First-principles data

Crystal & Space group & System & Method & Result \\
\hline
L12 HfIr$_3$(1 1 1) surface & - & 4.5 Å thick film & DFT (PBEsol) & average DOS within approximately ±0.2 eV of the Fermi level 0.791 states/eV per atom \\
orthorhombic CaHfSi$_2$ & Amm2, no. 38 & - & MACE-MPA-0 (machine-learned potential) & frequency of the lowest Γ-point optical mode (negative values denote imaginary frequencies) 144.6 cm^-1 \\
monoclinic ordered Mg$_{0.5}$Hg$_{0.5}$I$_2$ & P2$_1$/m, no. 11 & - & PBE+D3(BJ) & calculated widest band gap in the vicinity of the Fermi level 1.601 eV; calculated electronic gap between occupied and empty levels 1.601 eV \\
FeRu$_3$ & - & thin (0001)-oriented layer, thickness ~8 Å, Pd replacing the outermost Fe atoms & DFT (PBE) & net spin moment 0.10 μB/atom \\